Calculations on the (010) surface of Hf2CN in Pmmn (6.8 Å film) with LDA (remark: doubtful: it includes the strain energy of another functional's geometry) yield a surface energy of 2.11 J/m2. Calculations on the (010) surface of GeSiO4 in Cmmm (6.1 Å film) with PBEsol yield a surface energy of 0.93 J/m2. With SCAN, we obtain for the (001) surface plane of rock-salt TlI (t_film = 7.1 Å) (remark: doubtful: it includes the strain energy of another functional's geometry) a surface energy of 0.08 J/m2. With PBE, we obtain for the (10-10) surface plane of Zr2VN3 in P-3m1 (t_film = 5.4 Å) (remark: doubtful: it includes the strain energy of another functional's geometry) a surface energy of 2.22 J/m2.